At the PW6B95-D3(BJ)//ωB97X-D3(BJ) level, the gas-phase ligand exchange ReF6 + Al(CH3)2Cl → ReClF5 + Al(CH3)2F (remark: not checked against measurements; strong spin-orbit coupling is left out) shows an enthalpy of TS 2 of 2 at 298 K relative to the separated reactants, doublet surface of -19.3 kJ mol⁻¹.
According to PBE0-D3(BJ)//ωB97X-D3(BJ) (ωB97X-V for some structures), the gas-phase ligand exchange Ru(acac)2(CO)2 + AlH3 → RuH(acac)(CO)2 + AlH2(acac) (acac: acetylacetonate) (remark: not checked against measurements; one step's saddle wasn't found in DFT) has an enthalpy change at 298 K from the separated reactants to the singlet activated complex of step 1 of 2 of -46.0 kJ mol⁻¹.